[r2SCAN] Ga7P3As3Sb in R3m: volume = 22.5 Å³ per atom